Simulation summary

At the GGA-PBEsol level, the C adatom on the (111) surface of Rh (Fm3̄m) (unreconstructed, with the B step (close-packed, with a triangular microfacet), on the vicinal (332) surface with terraces 12.3 Å wide, one C per 8.0 Å of step, with C at the step, bonded to 1 Rh of the step's edge) shows a Δz above the unrelaxed step-edge atoms of 1.49 Å, a lateral distance from the unrelaxed step edge (positive towards the lower terrace) of 0.85 Å and a minimum C-Rh distance of 1.67 Å.

According to GGA-PBEsol, the N adatom on the (111) surface of Ir (Fm3̄m) (unreconstructed, with the B step (close-packed, with a triangular microfacet), on the vicinal (332) surface with terraces 12.5 Å wide, one N per 8.1 Å of step, with N at the step, in an fcc hollow, bonded to 2 Ir of the step's edge and 1 Ir of the terrace) has a Δz above the unrelaxed step-edge atoms of 1.18 Å, a lateral distance from the unrelaxed step edge (positive towards the lower terrace) of -0.72 Å and a minimum N-Ir distance of 1.95 Å.

According to GGA-PBEsol, a foreign Mn atom on the (110) crystal face of W (Im3̄m) (unreconstructed, with the step along [1-11], on the vicinal (5 4 -1) surface with terraces 11.6 Å wide, one Mn per 8.2 Å of step, with Mn in place of a step-edge W atom) has a Δz above the unrelaxed step-edge atoms of -0.27 Å, a lateral distance from the unrelaxed step edge (positive towards the lower terrace) of -0.18 Å and a minimum Mn-W distance of 2.44 Å.

At the GGA-PBEsol level, the C adatom on the (111) surface of Co (Fm3̄m) (unreconstructed, with the B step (close-packed, with a triangular microfacet), on the vicinal (332) surface with terraces 11.3 Å wide, one C per 7.3 Å of step, with C at the step, bonded to 1 Co of the terrace, 1 Co of the step's edge and 2 Co of the step's foot) shows a Δz above the unrelaxed step-edge atoms of -0.85 Å, a lateral distance from the unrelaxed step edge (positive towards the lower terrace) of 1.51 Å and a minimum C-Co distance of 1.79 Å.